Simulation summary

According to r²SCAN-D4//PBE0-D3(BJ), the gas-phase reaction TiEt(NMe2)3 → TiEt(NMe2)2 + NMe2 (remark: not checked against measurements) has a bond dissociation enthalpy at 298 K of 334.7 kJ/mol.